ZrPtNiPd₃ (R3m, rhombohedral)
functional: DFT-r2SCAN
remark: doubtful: the cell and its end members may not have kept one structure
ΔH_mix relative to ZrPtNi₄ (F4̄3m) and ZrPtPd₄ (F4̄3m): 4.575 meV/atom